DFT results

r2SCAN+rVV10 + spin-orbit coupling gives Cu_S defect in a free-standing 2H-WS₂ monolayer (remark: such values missed their lab check) a donor level (0/+1) above Ev of 0.40 eV, a donor level (0/+1) below Ec of 1.31 eV, a defect level ε(+1/0) with respect to the vacuum level of -5.32 eV, an acceptor level (-1/0) above Ev of 1.49 eV, an acceptor level (-1/0) below Ec of 0.22 eV and a defect level ε(0/-1) with respect to the vacuum level of -4.23 eV.
r2SCAN on HSE06 geometries gives Hf-site Cu in baddeleyite-type HfO₂ (charge +1, spin 1, about C1 symmetry, nucleus: O with 1 Cu at 1.84 Å and 2 Hf at 2.32 to 2.41 Å, with the most spin) (remark: a lower, rearranged state exists; the ground state is unsure) a ¹⁷O quadrupole coupling constant of -8.77 MHz and a spin density integrated over the atom's Voronoi cell of 0.742 electrons.
optB88-vdW//rev-vdW-DF2 predicts that CHC* → CH* + C* on Cu(111) (remark: not checked against measurements) has a ΔE of reaction with adsorbates at infinite separation of 2.46 eV.
transition-state theory on optB88-vdW//r2SCAN+rVV10 (no better than guessing on published processes) gives the initial uptake of MoO2Cl2 after the inhibitor acetylacetone (enol) (100 Pa; a layer with a one-molecule gap in each cell wherever it stays) on bare C54-TiSi2(001) versus amorphous HfO2 with 6.7 OH per nm² (precursor at 10 Pa) (remark: r2SCAN+rVV10 missed its lab check on sticking probabilities; first steps on ideal surfaces, not a film's selectivity; one patch of a glass that a learned potential made; the slab has a lower form; this approach missed its lab check on selectivity; uptake on HfO2 is rough; uptake on TiSi2(001) may be too high) a decades of uptake selectivity, TiSi₂(001) over HfO₂, at 250 °C of 0.0.
transition-state theory on rev-vdW-DF2//r2SCAN+rVV10 predicts that MoCl5 adsorbed on a full inhibitor layer of 1-hexyne (bound by BuCCH → C6H9* + ½ H2; 5.9 per nm²), less one molecule per cell, on bare Mo(110) surface (1.54 nm² slab cell, gas phase at 10 Pa) (remark: not checked against measurements; it binds more strongly between the inhibitors; the adsorbed precursor is ionized, so this holds only at about one per cell; with estimated vibrations) has a log10(θ) at adsorption-desorption equilibrium for the intact molecule, 400 °C, reactions ignored of -5.9.
r²SCAN gives an added oxygen atom in amorphous Ta₄N (in one cell, at the highest saddle of the easiest endless path, with nearby atoms Ta 2.02, Ta 2.05, Ta 2.08, Ta 2.09 Å away) (remark: a learned potential made the glass) a partial charge on oxygen from Bader analysis of -1.34 e, an est. partial vol. of O of 8.6 Å3 and a maximum host-atom displacement d_max (found for tantalum) of 0.24 Å.
ωB97M-V/SMD//B3LYP-D4 gives the aqueous oxidation of the Ge-Ge bond of Ge(GeH3)(OH)2-GeH3 (a cluster model of germanium) by peracetic acid with HF (+3 explicit H2O, [preassociated etchant] = 1 M, stepwise oxidation) (remark: this method missed its lab check; probably too high, as this functional overestimates saddles with a long O-O bond) an electronic energy of the second transition state relative to the separated reactants (2 Ge-O bonds form, Ge-Ge breaks and O-O breaks) of 36.7 kJ/mol.
ωB97M-V//r2SCAN+rVV10 gives the reaction [C2H3O2]* + Mo(MeCp)(CO)2(NO) → [C2H3O2]Mo(MeCp)(CO)(NO)* + CO (Mo(MeCp)(CO)2(NO) = dicarbonyl(methylcyclopentadienyl)(nitrosyl)molybdenum) at a full inhibitor layer of acetic acid (bound by AcOH + OH* → C2H3O2* + H2O; 5.4 per nm²), less one molecule per cell, on amorphous Al2O3 with 7.2 OH per nm² (1.11 nm² cell) (remark: not checked against measurements; an unconfirmed saddle; one patch of a glass that a learned potential made; the reference layer relaxed to a lower form; the slab has a lower form) an ETS − E(separated reactants) of 0.89 eV and a ΔE‡ (from the adsorbed state) of 1.95 eV.
PBEsol on r2SCAN geometries gives tantalum interstitial in amorphous Ta₄N₅ (inserted into the largest voids, then relaxed, average over sites) (remark: not checked against measurements; a learned potential made the glass; the glass settled further at some sites) an E_sol (ref. bulk Ta) of -0.26 eV.
scalar-relativistic Hartree-Fock predicts that an isolated pair of neutral H and Zn atoms (lowest electronic state found, head-on collision, by centre-of-mass energy) (remark: not checked against measurements) has a minimum approach distance at an energy of 1000 eV of 0.1608 Å and a minimum approach distance at an energy of 3000 eV of 0.0812 Å.
r2SCAN on HSE06 geometries gives O-site N in zincite (ZnO) (charge 0, spin 1/2, about Cs symmetry, nucleus: Zn with 3 O at 1.96 to 1.98 Å and 1 N at 2.01 Å, 2.01 Å from the atom with the most spin) (remark: its structure isn't quite that of the measured centre) a CQ(⁶⁷Zn) of -10.2 MHz and a spin density integrated over the atom's Voronoi cell of 0.044 electrons.
LDA gives tetragonal (P42/nmc) Hf0.5Zr0.5O2 with Y on 6.25% of the cation sites and F on 3.12% of the anion sites (stress-free, one quasi-random Hf15Zr15Y2O62F2 cell) (remark: the same calculation in r2SCAN+rVV10 missed its lab check) an energy referenced to the polar Pca21 structure of 33.7 meV per formula unit.